Computed values

Zn3CdSe2STe (Cm)
functional: LAK
calculated smallest direct gap: 1.667 eV

Hf2ZrTiSe8 (P3m1)
functional: DFT (LDA)
density of states within about 0.4 eV of the Fermi level: 0.236 states/eV per atom